Computed values

[GGA-PBEsol] FeNi2, (001) film, about 9 Å thick, with Co for the outermost Fe: average nearest-neighbor distance = 2.412 Å, thickness t measured between outermost atomic centres = 6.876 Å, distance from a substituted site to the nearest host atom in the film = 2.405 Å
[GGA-PBEsol] trigonal Pd2TeSe6(0001) surface (space group P-31m), 19.4 Å thick film: electronic DOS in a window of about ±0.2 eV centered on the Fermi energy = 0.405 states/eV per atom
[HSE] monoclinic In7GaTe8 (space group C2), neutral missing Te atom (v_Te) (site 4 of 4), simulation box of 32 atoms: theoretical E_gap (HOMO-LUMO) = 0.000 eV
[HSE12s] orthorhombic Ti5Ir6Zn(001) surface (space group Immm), 12.3 Å thick film: electronic DOS in a window of about ±0.2 eV centered on the Fermi energy = 0.578 states/eV per atom
[HSE] α-PbO2-type MgF2(010) surface, 5.6 Å thick film: ionization energy = 10.26 eV
[r²SCAN] rhombohedral Zr2Ni3Sn2(11-20) surface (space group R3m), 6.5 Å thick film: E_surf = 1.71 J/m^2
[GGA-PBEsol] rhombohedral ZrInSeS (space group R3m), W on the Zr site (W_Zr), substitution level 1/7 (remark: doubtful: the cells may differ in a second way, such as a distortion that only some of them made, so their differences needn't come from the stated change): electronic DOS in a window of about ±0.4 eV centered on the Fermi energy = 0.402 states/eV per atom
[r2SCAN0] fergusonite LuNbO4 (space group C2/c), Ru on the Nb site (Ru_Nb), 25% Ru doping: theoretical largest energy gap near the Fermi level = 3.063 eV, theoretical E_gap (HOMO-LUMO) = 3.063 eV, total magnetic moment per cell = 1 Bohr magnetons, maximum spin magnetic moment on a single atom = 0.709 Bohr magnetons
[r²SCAN] orthorhombic EuI2 (space group Pbca), neutral missing Eu atom (v_Eu), 24-atom supercell, I-rich conditions: E_f = -1.52 eV
[GGA-PBEsol] tetragonal AuSn5P4 (space group I4/mmm) (remark: without LO-TO splitting): highest Γ-point phonon frequency = 254 cm-1
[r²SCAN] tetragonal AgCu2Al (space group P4mm), neutral Ag on the Cu site (Ag_Cu) (8-fold site), 32-atom supercell, referenced to the pure elements: E_f = 0.56 eV
[r²SCAN] rhombohedral MnHgSe2(11-20) surface (space group R-3m), 10.0 Å thick film: magnetic moment = 0.80 μB/atom
[HSE] rhombohedral FeRh4Si2(10-11) surface (space group R-3m), 10.4 Å thick film: magnetic moment = 0.70 μB/atom
[TM] orthorhombic Ca5Au2Sn (space group Fmmm), neutral missing Sn atom (v_Sn), simulation box of 32 atoms: electronic DOS in a window of about ±0.4 eV centered on the Fermi energy = 0.681 states/eV per atom
[HISS+SOC] orthorhombic PbTe2(001) surface (space group Pnnm), 11.8 Å thick film: theoretical band-gap energy = 0.25 eV
[GGA-PBEsol] cubic NbRh3 (space group Pm-3m), Al on the Rh site (Al_Rh), 4.17% Al doping: electronic DOS in a window of about ±0.4 eV centered on the Fermi energy = 0.596 states/eV per atom
[r²SCAN] TaNb3W4 (space group Pmmm), Mo substituting for W (next to 8 Nb), 6.25% Mo: electronic DOS in a window of about ±0.4 eV centered on the Fermi energy = 0.745 states/eV per atom
[r²SCAN] tetragonal Mg2TiRh4In (space group P4/mmm), neutral missing Ti atom (v_Ti), 32-atom supercell, referenced to the pure elements: E_f = 4.80 eV
[HISS] half-Heusler NaCdAs(110) surface, 13.8 Å thick film: CBM depth below vacuum = 3.17 eV
[BLYP] rhombohedral WB2 (space group R-3m), Ti on the W site (Ti_W), 12.5% Ti doping: electronic DOS in a window of about ±0.4 eV centered on the Fermi energy = 0.271 states/eV per atom
[HSE] tetragonal BaCuGe3 (space group I4mm): electronic DOS in a window of about ±0.2 eV centered on the Fermi energy = 0.171 states/eV per atom
[HSE] trigonal CoPt2O6(10-10) surface (space group P-31m), 13.2 Å thick film: magnetic moment = 0.56 μB/atom
[HISS] rhombohedral VMoMnFeAl(11-20) surface (space group R3m), 6.1 Å thick film: theoretical band-gap energy = 0.00 eV
[HSE] Ga3AlAs2Sb2 (space group Pm), Pb substituting for Ga (site 3 of 3), 1 in 12: theoretical largest energy gap near the Fermi level = 0.238 eV, theoretical E_gap (HOMO-LUMO) = 0.000 eV
[GGA-PBEsol] ZrCoSi (space group Pnma), (100) surface, 6.4 Å film: E_surf = 2.49 J/m^2
[HSE12] orthorhombic SrCo2Ga5(100) surface (space group Immm), 4.0 Å thick film: electronic DOS in a window of about ±0.2 eV centered on the Fermi energy = 0.315 states/eV per atom
[r2SCAN+rVV10] Co2Ge3 (space group C2/c), (010) surface, 4.9 Å film: E_surf = 1.27 J/m^2
[r²SCAN] TaPd9Ga2 (space group P4/mmm), Al substituting for Ga, 1 in 8: electronic DOS in a window of about ±0.4 eV centered on the Fermi energy = 0.420 states/eV per atom
[SevenNet-0 (machine-learned potential)] monoclinic Ca3Ga4Al2 (space group C2/m), neutral Al on the Ca site (Al_Ca) (13-fold site), 27-atom supercell, referenced to the pure elements: E_f = 1.44 eV
[r2SCAN+D3(BJ)] tetragonal ScTi4In5 (space group P4/mmm): average volume per atom = 19.2 Å^3/atom
[GGA-PBEsol] monoclinic PtAu3 (space group C2/m), neutral H interstitial (H_i), simulation box of 32 atoms: electronic DOS in a window of about ±0.4 eV centered on the Fermi energy = 0.293 states/eV per atom
[HSE] rhombohedral Ag3TeSe3Br (space group R3m), Sb on the Se site (Sb_Se), substitution level 1/12 (remark: doubtful: it includes the strain energy of another functional's geometry): substitutional energy = 1.08 eV